Simulation summary

formula  symmetry  system  theory  remark  result
Sc₄RuCu₂Ga  R3̄m  -  PBEsol  -  bulk modulus 108 GPa
TiIrCoAl  P4mm  Ni at the Ir position (NiIr), on 1 of 8 sublattice sites  HSE06  doubtful: it includes the strain energy of another functional's geometry  substitution energy 1.00 eV
Mg₅Zn₃O₈  P2/m  Sb at the Mg position (SbMg) (site 2 of 3), on 1 of 10 sublattice sites  HSE06  doubtful: a missing or small moment may come from starting with too little spin, or none  calculated widest gap near the Fermi level 2.006 eV; calculated gap between filled and empty levels 0.000 eV
Pt₃NiCuAl₇  Amm2  neutral Ni antisite on the Pt site (NiPt) (next to 7 Al and 1 Ni), 24-atom supercell, referenced to the pure elements  optB88-vdW  doubtful: it includes the strain energy of another functional's geometry  defect formation energy 1.20 eV
MgZn₄Se₄Te  Cm  -  mBEEF  doubtful: it includes the strain energy of another functional's geometry  energy of formation -0.82 eV/atom
Hf₃Al₂  P4₂/mnm  -  LDA  -  density of states within about 0.4 eV of the Fermi level 0.946 states/eV per atom
Co₃Pt  I4/mmm  -  SOGGA11  -  density of states within about 0.4 eV of the Fermi level 1.274 states/eV per atom; spin polarisation near the Fermi level -57.46 %; largest spin moment on one atom 1.766 μB
Sc₃C₂  R3̄c  Lu at the Sc position (LuSc), on 1 of 18 sublattice sites  PBEsol  -  density of states within about 0.4 eV of the Fermi level 0.650 states/eV per atom
Rb2NaNiF6  Fm-3m  (110) surface, 11.8 Å film  HSE06  -  net moment 0.10 μB/atom
KHgC₂N₂I  Cmcm  neutral I-site vacancy (VI), calculated in a cell of 28 atoms  HSE06  -  calculated widest gap near the Fermi level 3.265 eV; calculated gap between filled and empty levels 0.000 eV
Ba2Au2SnAs  P-6m2  (11-20) surface, 6.9 Å film  HSE06  -  density of states within about 0.2 eV of the Fermi level 0.670 states/eV per atom
Ga₄Al₆P₂Sb₃As₅  C2  -  r²SCAN  -  hole mass (harmonic mean over directions) 0.212 m_e; energy of mixing from Ga2Al3PAs4 and Ga2Al3PSb4 in the Imm2 structure 19.03 meV/atom